Computed values

orthorhombic GaIn4P4As (100) surface (Imm2), film 6.2 angstroms in thickness / r²SCAN / E_vac − E_CBM 4.61 eV
rhombohedral CsBr3 (11-20) surface (R-3m), film 6.4 angstroms in thickness / r²SCAN / E_vac − E_CBM 4.48 eV
monoclinic Mo2S3Te (P2/m), 2D slab, 3L / r2SCAN+D3(BJ) (remark: doubtful) / E_vac − E_CBM 4.86 eV
hexagonal SnCdS2 (11-20) surface (P63mc), film 10.2 angstroms in thickness / GGA-PBEsol / E_vac − E_CBM 3.92 eV